| Compound | Space group | Case | Functional | Remark | Result |
|---|---|---|---|---|---|
| clean TiN(100) | - | MoO2Cl2 adsorbed on a full inhibitor layer of benzenethiol (bound by PhSH → C6H5S* + ½ H2; 2.8 per nm²), less one molecule per cell,, slab cell with a surface area of 1.78 nm² | transition-state theory on optB88-vdW//r2SCAN+rVV10 | not checked against measurements; its electronic state is in doubt; with estimated vibrations | molecular desorption activation energy from the local Arrhenius slope at 400 °C 3.65 eV; log10 of the rate constant for non-dissociative desorption in s⁻¹ at 250 °C -16.0; log10 of the rate constant for non-dissociative desorption in s⁻¹ at 400 °C -8.2; log10 of the rate constant for non-dissociative desorption in s⁻¹ at 550 °C -3.2 |
| CNC(CH3)NCHO(ads) → CHNC(CH3)NC(ads) + O(ads) on the Ir(111) surface | - | - | optB88-vdW//rev-vdW-DF2 | not checked against measurements | reaction energy for separately adsorbed reactants and products 0.23 eV |
| YCu2Ge2 | I4/mmm | at the r2SCAN equilibrium geometry | LAK + Boltzmann transport with a constant mean free path | the same calculation in r2SCAN missed its lab check | ordinary low-field Hall coefficient R_H for B ∥ a at 295 K (negative for electrons) 4.23 ×10⁻¹⁰ m³/C; normal Hall coefficient at 295 K in a weak magnetic field parallel to c (negative for n-type conduction) 1.35 ×10⁻¹⁰ m³/C; directional mean of the ordinary Hall coefficient for ω_cτ ≪ 1 at 295 K (R_H < 0 for electrons) 3.27 ×10⁻¹⁰ m³/C |
| dissociative electron capture by InBr yielding In⁻ + Br in the gas phase | - | - | ωB97M-V//ωB97X-D3(BJ) | not checked against measurements; an atom's spin-orbit lowering may be too small | reaction threshold energy from thermochemistry at 0 K 3.54 eV |
| non-polar orthorhombic HfO2 (space group Pbcn) co-doped with 3.12 cat.% In and 3.12 cat.% Nb | - | cell and ions relaxed to zero stress, single Hf30InNbO64 SQS cell | DFT-r2SCAN | not checked against measurements | energy referenced to the polar Pca21 structure 12.0 meV per formula unit |
| CH2CC adsorbed on the Ru(10-15) surface | - | - | rev-vdW-DF2 | this method missed its lab check | formation energy with CH4(g) and H2(g) as reference states 2.10 eV |
| bare C54-TiSi2(001) | - | reaction HfCl4 → HfCl4* (between the inhibitors) at a full inhibitor layer of (dimethylamino)trimethylsilane (bound by SiMe3(NMe2) → SiC3H9* + C2H6N*; 1.3 per nm²), 1.57 nm² cell, gas at 10 Pa | transition-state theory on r2SCAN+rVV10 | not checked against measurements; from a constrained structure, not a true saddle; the inhibitors move aside, over an unknown barrier; the slab has a lower form; the top may be a constrained point on the way into the layer; with estimated vibrations | log10 of the net rate per site in s⁻¹ at 150 °C, ignoring competing reactions 4.1; log10 of the net rate per site in s⁻¹ at 250 °C, ignoring competing reactions 4.0; log10 of the net rate per site in s⁻¹ at 350 °C, ignoring competing reactions 3.5 |
| gaseous mmp⁺ | - | rearranged, cation of: 1-methoxy-2-methyl-2-propoxyl radical | ωB97M-V//ωB97X-D3(BJ) | - | ground-state 2S + 1 value 1 |